DFT results

HSE06-D3//r²SCAN+rVV10 predicts that SiPh(OMe)3 adsorbed on amorphous SiO2 with 4.1 Si-CH3 per nm² (coverage 0.69 per nm², intact) (remark: not checked against measurements; one small patch, and a learned potential made the glass) has an adsorption energy E_ads (negative = exothermic) of -1.04 eV.